Simulation summary

- BZO (space group R-3c), (11-20) slab, 5.9 Å thick film: HISS CBM depth below vacuum 0.89 eV